DFT results

Q: What does HSE06 with spin–orbit coupling give for hexagonal chromium disilicide?
A: The undoped conductivity σ along lattice vector a divided by scattering time τ at 900 K is 0.0030 ×10¹⁸ per Ω m s and the c-axis electrical conductivity per relaxation time σ/τ of the undoped material at 900 K is 0.0047 ×10¹⁸ per Ω m s.

Q: What does DFT-r2SCAN give for CsPO2F2 (cesium difluorophosphate) in #62?
A: The u_rms(Cs) along a at 298 K is 0.174 Å, the rms displacement of Cs along the b axis at 298 K is 0.166 Å, the rms vibrational amplitude of cesium in the c direction at 298 K is 0.177 Å, the u_rms(P) along a at 298 K is 0.171 Å, the rms displacement of P along the b axis at 298 K is 0.166 Å and the rms vibrational amplitude of phosphorus in the c direction at 298 K is 0.169 Å.

Q: What does r²SCAN with spin–orbit coupling give for B6C in #166 (remark: The undoped crystal's own electrons and holes change the coefficient by 10 μV/K or more up to 10²¹ per cm³ at 300 K, up to 10²¹ at 600 K and up to 10²¹ at 900 K, and the second set's often at heavier doping and lower temperature too. Those values hang on the overlap, and on giving electrons and holes the same relaxation time. r2SCAN can close a real gap)?
A: The intrinsic S at room temperature is 47 μV K⁻¹, the intrinsic S at 600 K is 45 μV K⁻¹ and the intrinsic S at 900 K is 36 μV K⁻¹.

Q: What does r²SCAN+U give for Ca5Mn4O9 in #8 (at 300 K)?
A: The cubic-to-harmonic force ratio in percent at classical thermal displacements is 16 and the percentage contribution of four-phonon processes to the scattering of heat-carrying phonons is 16.